DFT results

monoclinic Al₂Cu₄AgNi₅ in Cm was studied in SOGGA (remark: doubtful: it includes the strain energy of another functional's geometry), where its formation enthalpy equals -0.2 eV per atom.
triclinic CoGe₂F₆ in P1̄ (using the CrGe₂F₆ cell parameters) was studied in rev-vdW-DF2, where its net magnetization equals 0.3 μ_B/atom.
tetragonal Pt₈Ti in I4/mmm (+0.5% uniaxial strain parallel to [001]) was studied in r²SCAN, where its D(E) averaged from about 0.2 eV below to about 0.2 eV above EF equals 0.894 states/eV per atom, its strain energy per atom equals 0.180 meV atom⁻¹ and its uniaxial stress σ (positive in tension) equals 0.825 GPa.
Within PET-OMat-S (machine-learned potential), TiNi4 in R-3m is found to have an average volume per atom of 12 Å³/atom.
Within HISS, monoclinic Ti₂Hf₃S₅Se₅ in Cm (biaxial ε∥ = -1%, (010) plane) is found to have a theoretical minimum direct band gap of 1.038 eV.
monoclinic Be₂Ge₂P₃As in C2 was studied in LDA, where its theoretical energy band gap equals 0.6 eV.
Within r²SCAN, CaCuZn2Se4 in I-42m is found to have a D(E) averaged from about 0.2 eV below to about 0.2 eV above EF of 0.966 states/eV per atom.
Within MACE-MPA-0 (machine-learned potential), LiO2I in C2/c is found to have a formation enthalpy of -0.9 eV per atom.